Computed values

the (0001) trigonal Al2CS surface (P-3m1, no. 164) was studied in DFT (r2SCAN), where its surface energy σ equals 0.03 J m⁻².

the (311) cubic Zr-Ru-Al compound Zr6Ru7Al16 surface (Fm-3m, no. 225) was studied in DFT (r2SCAN), where its surface energy σ equals 2.04 J m⁻².

The (40-1) surface of Cu2TiTe3 (C2/m) was studied in DFT (r2SCAN), where its surface energy σ equals 0.22 J m⁻².

Within DFT (r2SCAN), a (101)-oriented surface of tetragonal platinum germanide (Pt2Ge) (I4/mmm, no. 139) is found to have a surface energy σ of 1.15 J m⁻².

Within DFT (r2SCAN), the (22-3) monoclinic AuSi15B8P8 surface (C2, no. 5) is found to have a surface energy σ of 1.46 J m⁻².

A (10-13)-oriented surface of hexagonal tungsten manganese silicide (W2Mn3Si) (P6_3/mmc, no. 194) was studied in DFT (r2SCAN), where its surface energy σ equals 2.92 J m⁻².

The (0001) surface of KMg2Cd2As3 (R-3m) was studied in DFT (r2SCAN) (remark: may be polar), where its surface energy σ equals 0.60 J m⁻².

Within DFT (r2SCAN), the (10-10) trigonal FeLaTeO6 surface (P-31c, no. 163) is found to have a surface energy σ of 1.08 J m⁻².

Within r²SCAN+rVV10, the (211) tetragonal CdMgGe2As4 surface (I-4, no. 82) is found to have a surface energy σ of 0.83 J m⁻².

Within DFT (r2SCAN), the (011) surface of CaRhAu (Imma) is found to have a surface energy σ of 1.09 J m⁻².

The (112) surface of Au5InSi (P4/mmm) was studied in DFT (r2SCAN), where its surface energy σ equals 0.67 J m⁻².

The (114) surface of Cu9SbAs2S12 (I-42m) was studied in DFT (r2SCAN), where its surface energy σ equals 0.36 J m⁻².

Within r²SCAN+rVV10, the (100) cubic perovskite HfCaO3 surface (Pm-3m, no. 221) is found to have a surface energy σ of 0.94 J m⁻².

Within DFT (r2SCAN), the (015) orthorhombic Pd-Cu-Zn compound PdCuZn3 surface (Pnma, no. 62) is found to have a surface energy σ of 1.19 J m⁻².

Within r²SCAN+rVV10, a (0001)-oriented surface of rhombohedral silver magnesium chloride (AgMgCl3) (R-3, no. 148) is found to have a surface energy σ of 0.15 J m⁻².

the (11-22) hexagonal Y-Rh compound YRh3 surface (P6_3/mmc, no. 194) was studied in r²SCAN+rVV10, where its surface energy σ equals 2.38 J m⁻².